First-principles data

Within r2SCAN+rVV10, the etch step (*O)3Si(NH2) + HCl(g) → (*O)2SiCl(NH2) + *OH (HCl breaking the Si-O back bond) on α-cristobalite SiO₂ (101) slab, NH₂ coverage 4.9 nm⁻² (1.63 nm² cell) (remark: the surface is metastable, as it has a lower form; so low a frequency is only rough) is found to have a TS imag. freq. (lower limit) of 65 cm⁻¹.
The reaction Cl* + AlMe2* → AlMe2Cl (ligand's removal by a reducing agent's fragment; following AlMe2Cl → AlMe2* + Cl*; the grafted Al is bonded to four W of the surface) on bare W(110) (1.13 nm² cell) was studied in r2SCAN+rVV10 (remark: the starting surface has a lower form), where its lower-bound estimate of the transition structure's imaginary frequency equals 37 cm⁻¹.
Within r2SCAN+rVV10, the etch step (*GeH)(*Si)2SiH + Cl2(g) → (*Si)2SiHCl + *GeHCl (Cl2 breaking the Si-Ge dimer bond) on Si₀.₅Ge₀.₅(100)(2×1) with two H per dimer (one on each atom) (at the Si that starts bonded to H at 1.49, Si at 2.35, Si at 2.36 and Ge at 2.46 Å, whose 2.46 Å bond breaks, 1.22 nm² cell) (remark: one random arrangement of the alloy; so low a frequency is only rough) is found to have a TS imag. freq. (lower limit) of 134 cm⁻¹.
Within r2SCAN+rVV10, the reaction Sb(CH3)3(g) → Sb(CH3)2* + CH3* (dissociative adsorption; Sb(CH3)2 goes to the P atom and CH3 to the Ga atom) at the two atoms of one dimer (bare Ga and bare P) on clean GaP (001) 2×4 mixed-dimer structure (2.36 nm² cell) (remark: so low a frequency is only rough) is found to have a lower bound on the imaginary barrier frequency ω‡ of 172 cm⁻¹.